Computed values

O3-NaCoO2 in R-3m by GW (G₀W₀@PBEsol) -> calculated band gap 1.54 eV
Pt₃PdGeSi₃ in No. 6, -1% uniaxial strain along [100] by GGA-PBE -> N(E) within ~0.2 eV of EF 0.234 states/eV per atom
wurtzite gallium monophosphide, +4.5% biaxial strain in the (11-20) plane by GFN1-xTB (tight binding) -> strain energy per atom 38.19 meV atom⁻¹, direction-averaged in-plane stress σip (positive for tension) 5.661 GPa
Zn₂HfGeO₆ in No. 146 by SevenNet-l3i5 (machine-learned potential) -> Hill-averaged shear modulus GH 82.34 GPa, VRH-averaged elastic modulus E 215.8 GPa, C11 330.9 GPa, C12 154.6 GPa, C13 125.2 GPa, C33 258.1 GPa
CrFeCl₄ in No. 8, -1.2% biaxial strain in the (001) plane by rev-vdW-DF2 -> volume 20.7 Å^3/atom
AlB₃N₄ in No. 44 by HSE06@PBE -> calculated min. direct gap 4.322 eV
Ti₃Co₂Ni₂Si₅ in No. 25, +3% biaxial strain in the (001) plane by GGA-PBEsol -> N(E) within ~0.4 eV of EF 0.469 states/eV per atom
cristobalite-like boron orthophosphate, -3% biaxial strain in the (001) plane by GGA-PBE -> lattice strain perpendicular to the (001) planes 1.691 %